Calculated properties

BiNaSe$_2$ (space group R-3m), (21-34) surface plane by r2SCAN+rVV10 -> specific surface energy 0.49 J/m²
Co$_7$Hf$_2$ (space group Fmmm), (011) surface plane by r2SCAN -> specific surface energy 2.59 J/m²
CuAlTe2 (space group I-42d), (102) surface by r2SCAN -> specific surface energy 0.45 J/m²
thallic sulfide (space group Cc), (110) surface plane by r2SCAN+rVV10 -> specific surface energy 0.35 J/m²
SnHgRb$_2$Te$_4$ (space group I-42m), (110) surface plane by r2SCAN -> specific surface energy 0.19 J/m²
ScTcGa (space group Imma), (011) surface by r2SCAN -> specific surface energy 1.72 J/m²
VZn$_2$O$_4$ (space group P4$_1$22), (102) surface plane by r2SCAN (remark: may be polar) -> specific surface energy 1.10 J/m²
Ba$_2$H$_3$I (space group P-3m1), (10-11) surface plane by r2SCAN+rVV10 (remark: may be polar) -> specific surface energy 0.61 J/m²
Ti$_2$DyNaO$_6$ (space group Imm2), (100) surface plane by r2SCAN+U -> specific surface energy 1.26 J/m²
NaSrP (space group P-62m), (10-10) surface by r2SCAN -> specific surface energy 0.78 J/m²
Fe$_{20}$Mg$_3$B$_6$ (space group Fm-3m), (100) surface plane by r2SCAN -> specific surface energy 2.42 J/m²
lithium scandium oxide (space group I4$_1$/amd), (101) surface plane by r2SCAN -> specific surface energy 1.05 J/m²
Cd4Se3S (space group Pmn21), (100) surface by r2SCAN+rVV10 -> specific surface energy 0.46 J/m²
Zn$_6$Ni$_6$Y (space group Immm), (101) surface plane, no spin by r2SCAN -> specific surface energy 1.63 J/m²
half-Heusler CoNbSb, (331) surface plane by r2SCAN -> specific surface energy 1.22 J/m²
NiCd3 (space group P42/mnm), (102) surface, no spin by r2SCAN -> specific surface energy 0.98 J/m²
A15 trimolybdenum silicide (space group Pm-3n), (110) surface plane by r2SCAN -> specific surface energy 2.77 J/m²
Sn$_2$InNa (space group P2$_1$2$_1$2$_1$), (102) surface plane by r2SCAN -> specific surface energy 0.54 J/m²
MgCl$_6$ (space group P-1), (02-1) surface plane by r2SCAN -> specific surface energy 0.08 J/m²
SnMg$_2$SiN$_4$ (space group I-42m), (111) surface plane by r2SCAN+rVV10 (remark: may be polar) -> specific surface energy 2.49 J/m²
TaCuAg$_2$Te$_4$ (space group P-42m), (100) surface plane by r2SCAN+rVV10 (remark: may be polar) -> specific surface energy 0.53 J/m²
ZnNa$_2$Si$_2$O$_6$ (space group Fdd2), (010) surface plane by r2SCAN -> specific surface energy 1.24 J/m²
MnS (space group P63/mmc), (21-30) surface by r2SCAN -> specific surface energy 0.67 J/m²
potassium hexafluoroarsenate(V) (space group R-3), (10-10) surface plane by r2SCAN -> specific surface energy 0.14 J/m²
caesium hexafluorocobaltate(IV) (space group Fm-3m), (110) surface plane, no spin by r2SCAN -> specific surface energy 0.18 J/m²
CrZnF$_5$ (space group C2/c), (10-2) surface plane by r2SCAN+U -> specific surface energy 0.57 J/m²
Pt$_6$FeMg (space group P4/mmm), (111) surface plane by r2SCAN -> specific surface energy 1.96 J/m²
ZnRu$_2$W (space group Fm-3m), (331) surface plane by r2SCAN -> specific surface energy 3.00 J/m²
L12 Pd$_3$Fe, (221) surface plane by r2SCAN -> specific surface energy 1.80 J/m²
Ta$_3$S$_2$ (space group I4/mmm), (001) surface plane by r2SCAN+rVV10 -> specific surface energy 0.29 J/m²
AlMnB (space group C2/m), (001) surface plane by r2SCAN -> specific surface energy 1.78 J/m²
hexagonal NiMg$_2$, (10-13) surface plane, no spin by r2SCAN -> specific surface energy 1.25 J/m²